Tm$_3$Mg$_5$Pd$_8$ (Pm$\bar{3}$m, no. 221); r2SCAN; formation energy -0.82 eV per atom
MgCd$_3$(CO$_3$)$_4$ (R$\bar{3}$, no. 148); r2SCAN; volume 10.9 Å³/atom
Be2AlB2 (P63/mmc); r2SCAN; ρ 2.45 g/cc; energy above the lowest-energy combination of other phases 78 meV/atom; cohesive energy 4.69 eV per atom; DOS(E$_F$) 0.13 per eV per atom
Rb$_2$MnGeCl$_6$ (Fm$\bar{3}$m, no. 225); r²SCAN+U; magnetic moment 0.00 μ_B/atom